DFT results

Compound & Symmetry & Theory & Remark & Result \\
\hline
monoclinic BaSeF & P2$_{1}$/c, No. 14 & r2SCAN+rVV10 & - & calculated density 4.93 g/cm³; energy above the convex hull of competing phases 100 meV per atom; cohesive energy E$_{c}$ 4.78 eV per atom \\
cubic Mn$_{2}$NiZn & Fm-3m, No. 225 & DFT-r2SCAN & - & atomic volume 13 Å3/atom \\
monoclinic Zn$_{3}$Se$_{3}$·8H$_{2}$O & P2$_{1}$, No. 4 & r2SCAN+rVV10 & - & formation enthalpy -1.0 eV per atom \\
δ-NiIn & - & derived from the RPA on formation and cohesion (on PBEsol's orbitals) & - & E$_{form}$(RPA) of the compound, normalized to one In atom -0.29 eV \\
orthorhombic Os$_{2}$BeB$_{2}$ & Immm, No. 71 & DFT-r2SCAN & - & calculated density 14.49 g/cm³; energy above the convex hull of competing phases 236 meV per atom; cohesive energy E$_{c}$ 6.54 eV per atom; electronic DOS g(E$_{F}$) 0.45 per eV per atom \\
cubic LiMnNiGe & F-43m, No. 216 & DFT-PBE & - & maximum on-site magnetic moment 3.22 μB; saturation magnetic polarisation J$_{s}$ 0.00 T; magnitude of the spin polarisation of the Fermi-level density of states 0.0 %; energy of the lowest non-ferromagnetic order relative to the ferromagnetic state -1.5 meV per magnetic atom \\
rhombohedral Sc$_{6}$UO$_{12}$ & R-3, No. 148 & DFT-r2SCAN & - & formation enthalpy -3.7 eV per atom \\
tetragonal NiFeF$_{6}$ & P4/mmm, No. 123 & r2SCAN+U & - & atomic volume 14 Å3/atom \\
Ba3W2O9 & R-3c & r2SCAN+rVV10 & - & magnetic moment 0.0 Bohr magnetons per atom \\
orthorhombic YPt$_{2}$Ga & Pnma, No. 62 & DFT-PBE & - & atomic volume 19 Å3/atom \\
orthorhombic MnFeF$_{8}$ & Imm2, No. 44 & r2SCAN+U & - & maximum on-site magnetic moment 3.21 μB; saturation magnetic polarisation J$_{s}$ 0.00 T; energy of the lowest non-ferromagnetic order relative to the ferromagnetic state -12.4 meV per magnetic atom \\
tetragonal RbLiSe & P4/nmm, No. 129 & DFT-PBE & - & atomic volume 27 Å3/atom \\
tetragonal Mn$_{4}$Pd$_{5}$Sn$_{4}$ & P-4m2, No. 115 & DFT-r2SCAN & - & calculated density 8.47 g/cm³; energy above the convex hull of competing phases 35 meV per atom; cohesive energy E$_{c}$ 3.96 eV per atom; electronic DOS g(E$_{F}$) 0.46 per eV per atom \\
orthorhombic CrSeI & Pmmn, No. 59 & r2SCAN+rVV10 & the magnetic order is undecided & maximum on-site magnetic moment 2.94 μB; saturation magnetic polarisation J$_{s}$ 0.43 T; energy of the lowest non-ferromagnetic order relative to the ferromagnetic state 0.0 meV per magnetic atom \\
triclinic PtI$_{3}$Cl & P-1, No. 2 & DFT-HSE06 & - & calculated smallest direct band-gap energy E$_{g}$,dir 1.33 eV \\
tetragonal TaMn$_{3}$Al$_{2}$ & I4/mmm, No. 139 & DFT-r2SCAN & - & maximum on-site magnetic moment 3.29 μB; saturation magnetic polarisation J$_{s}$ 1.10 T; magnitude of the spin polarisation of the Fermi-level density of states 1 %; energy of the lowest non-ferromagnetic order relative to the ferromagnetic state 18 meV per magnetic atom \\